Computed values

With transition-state theory on RPBE with PBEsol's prefactor, we obtain for the Ta monomer at an A step (square microfacet) on Ru(0001) (remark: the same calculation in r2SCAN+rVV10 missed its lab check on barriers) a k_hop,down per path (T = 25 °C) of 6.3e-07 s⁻¹, a k_hop,down per path (T = 100 °C) of 0.0033 s⁻¹, a k_hop,down per path (T = 250 °C) of 59 s⁻¹ and a k_hop,down per path (T = 400 °C) of 13000 s⁻¹.
Calculations on a surface Si atom (bonded to 3 Co and 3 Si, and to O of the adsorbate; 0.1 Å below the adsorbate-free surface's top heavy atom) beside intact adsorbed EtOH on clean Si-Co-Si trilayer-terminated CoSi2(111) (at a coverage of 0.91/nm²) with r2SCAN+rVV10 yield a distance from Si to its nearest bonded Co neighbour of 2.26 Å, a largest bond length d(Si–Co) of 2.27 Å, a Si-Si bond length (min) of 2.55 Å, a max. Si-Si bond distance of 2.59 Å and a Si–O(ads) bond length of 1.88 Å.
With ωB97M-V//ωB97X-D3(BJ), we obtain for gaseous NiCl2(SMe2) (name: dichloro(dimethyl sulfide)nickel) an energy of the optimised anion relative to the vertically formed anion of -0.10 eV.
With r2SCAN+rVV10 with HSE06 band edges, we obtain for a Si_{i} center in 1T-hafnium disulfide (space group P-3m1, #164) (remark: a lower state may be missing; a further charge may be stable) a lowest stable charge state q of 1 e.
Calculations on the Σ33 (554)[1-10] symmetric tilt grain boundary in bcc W with LAK + Landauer transport (remark: the same calculation in r2SCAN missed its lab check) yield a RA product of 1.98 fΩ m², a mean electron reflection probability of 59.3 % and an areal Landauer conductance of 0.2997 ×10¹⁵ S/m².
With LAK on r2SCAN geometries, we obtain for an O atom (bonded to 3 Ga; 3.65 Å from the defect) at an O vacancy (charge +2; the missing O was bonded to 3 In and 1 Ga; nearest metals In at 2.1 Å, Ga at 2.1 Å, In at 2.4 Å, In at 2.7 Å and Ga at 3.1 Å) in amorphous In-Ga-O with In:Ga = 2:1 (remark: such values missed their lab check; a learned potential made the glass) a ¹⁷O quadrupolar coupling constant C_Q of 5.51 MHz.
With optB88-vdW//rev-vdW-DF2, we obtain for the reaction Rh(MeCp)(chd)(g) + 6 N2H4(g) → Rh(s) + 12 HCN(g) + 27/2 H2(g) (chd: 1,3-cyclohexadiene) (remark: this method missed its lab check, putting depositions too far uphill) a reaction energy without zero-point or thermal corrections of 12.77 eV, a reaction Gibbs energy at 200 °C with all gaseous species at partial pressures of 1 bar of -3.47 eV, a reaction Gibbs energy at 300 °C with all gaseous species at partial pressures of 1 bar of -6.08 eV and a reaction Gibbs energy at 400 °C with all gaseous species at partial pressures of 1 bar of -8.73 eV.
With ωB97M-V//r2SCAN+rVV10, we obtain for the reaction O-H* + SiCl4 → O-SiCl3* + HCl (first ligand exchange) on α-cristobalite SiO2(101) with 4.9 single silanols per nm² (1.63 nm² cell) (remark: r2SCAN+rVV10 missed its lab check on barriers) an activation barrier relative to the adsorbed state of 0.92 eV, a ΔE_TS with reactants at infinite separation as reference of 0.47 eV, a ΔE‡_rev (adsorbed products) of 1.41 eV and an overall reaction barrier, maximum energy rise from any state to a subsequent state, including product desorption of 0.92 eV.
With RPBE//rev-vdW-DF2, we obtain for HF adsorbed on Si-terminated tetragonal WSi2(112) (remark: the same calculation in rev-vdW-DF2 missed its lab check) an adsorption energy, with more negative values meaning stronger binding of -0.08 eV.
Calculations on the reaction SiH2* → Si* + H2(g) (elimination from an adsorbed fragment; the group's H leaves with one of its own H atoms) bridging neighbouring atoms of two dimers in one row (Ge and Ge) on H/Ge(001)-(2×1), H-covered everywhere but the reaction site (surface cell area 2.56 nm²) with transition-state theory on ωB97M-V//r2SCAN+rVV10 (remark: not checked against measurements) yield a log k (base 10, s⁻¹), 300 °C of -4.2, a log k (base 10, s⁻¹), 400 °C of -1.5 and a log k (base 10, s⁻¹), 500 °C of 0.5.
With r2SCAN+rVV10, we obtain for the band of the wag of CH2 bonded to C and Zn (mixed with the rock of CH3 bonded to C; one mode per cell) at the reacting site after the step O-H* + ZnEt2 → O-ZnEt* + C2H6 on hydroxyl-terminated monoclinic HfO2(-111) with 2.3 terminal and 2.3 bridged OH per nm² (1.3 nm² supercell) (remark: such values missed their lab check in r2SCAN+rVV10; the product may have lower forms) a wave number (harmonic) of 1180 cm-1 and a harmonic band position after H → D exchange of 987 cm-1.
With r2SCAN, we obtain for an O atom (bonded to 2 In and 2 Zn at 1.93 to 2.24 Å) in amorphous multicomponent oxide with In, Ga and Zn cations in a mole ratio of 5:1:3 (no defects, quench #3) (remark: such values missed their lab check; a learned potential made the glass) a ¹⁷O quadrupolar coupling constant C_Q of -2.79 MHz and a quadrupole asymmetry parameter η of 0.60.
Calculations on OH adsorbed on Cl-terminated Si(100)-(2×1) with one Cl per dimer atom (intact molecule, surface coverage 0.85 nm^-2) with r2SCAN+rVV10 (remark: at best metastable, as a reacted form is lower in r2SCAN+rVV10; a bond of the surface opens) yield a closest bonding distance of adsorbate O to surface Si of 1.64 Å, a d_min(H···Cl) for O-H···Cl hydrogen bonds donated by the adsorbate of 2.29 Å and a largest change in oxygen-hydrogen bond length on adsorption of -0.007 Å.
With r2SCAN, we obtain for Mg interstitial in hydrogenated amorphous silicon carbonitride (a-SiCN:H, 39 at.% H) (charge state 0, averaged over cells) (remark: the glass is a bond-switching model) a q_Bader(Mg) at the migration saddle of 1.08 e, a M_tot (migration transition state) of 0 Bohr magnetons, a d_NN(Mg) at the migration transition state of 1.94 Å and a strain energy of the amorphous host at the migration saddle point of 3.24 eV.
With scalar-relativistic MP2, we obtain for an isolated system of one neutral strontium atom and one neutral ruthenium atom (lowest-lying state found, central collision (b = 0), energy in the centre-of-mass frame) (remark: not checked against measurements; far from CCSD(T), as second order isn't enough) an apsis of the collision at 1 eV of 1.718 Å, an apsis of the collision at 3 eV of 1.661 Å and an apsis of the collision at 10 eV of 1.540 Å.
Calculations on Al on Si's site next to interstitial H in HfSiO4 (space group I41/amd) (charge 0, C1 symmetry) with r2SCAN yield a H–O bond length at the defect of 0.985 Å, a H···O distance from the defect H atom to the nearest acceptor it points toward of 1.961 Å and a total magnetic moment (spin contribution) of 0 Bohr magnetons.